## Ca₂N (dicalcium nitride) (R3̄m)
r2SCAN+rVV10 results
density of states within about 0.2 eV of the Fermi energy: 0.267 states/eV per atom
mean Fermi velocity ⟨vF⟩: 5.170 10⁵ m/s

## NbVW₂ (P2/m)
WC results
density of states within about 0.2 eV of the Fermi energy: 0.801 states/eV per atom
mean Fermi velocity ⟨vF⟩: 4.842 10⁵ m/s